Calculated properties

With HSE06+D3, we obtain for W₂TiS₅Te [Cm, monoclinic] a calculated band gap E_g of 0.7 eV.

Calculations on Mg₂ZrTiN₄ [P2/m, monoclinic] with PBEsol yield a calculated band gap E_g of 0.5 eV.

With PET-OMat-S (machine-learned potential), we obtain for Ta2AsP [Imm2] (Imm2 order with 50% unlike pairs) an energy measured from that of the Imm2 ordering with an unlike-pair fraction of 17% of -2.826 meV per atom.

With HSEsol, we obtain for VPt₂Te₆ [P-3m1, trigonal] a calculated band gap E_g of 0.0 eV.

Calculations on Sc₃PtGaAl₂SnGe [Ima2, orthorhombic] with PET-OMat-S (machine-learned potential) yield a ΔH_f of -0.8 eV atom⁻¹.

Calculations on RbGaP [C2/m, monoclinic] with WC yield a calculated minimum direct band gap of 0.835 eV.

With PBEsol, we obtain for W2MoCo2Ni7 [C2/m] an electronic density of states near the Fermi level (within about 0.4 eV) of 1.000 states/eV per atom.

Calculations on Hf₅SnN₈ [F-43m, cubic] with r²SCAN yield a C44 of 129.3 GPa, a Poisson's ratio (Voigt–Reuss–Hill average) of 0.289, an isotropic aggregate V_P of 6.024 km s⁻¹, a S-wave velocity of the polycrystalline material of 3.283 km s⁻¹ and a Debye temperature from elastic constants of 461.0 K.

With r²SCAN, we obtain for HfAlPd₆ [P4/mmm, tetragonal] a cell volume per atom of 15 Å^3/atom.

Calculations on Zr₂BiAs [R-3m, rhombohedral] with AM05 yield a bulk modulus B of 104 GPa.

With HSE06, we obtain for YAgSTe [R-3m] a calculated minimum direct band gap of 2.731 eV.

With HSE06, we obtain for Sr₂AuGa [Amm2, orthorhombic] a S-wave velocity of the polycrystalline material of 1.367 km s⁻¹ and a Debye temperature from elastic constants of 145.0 K.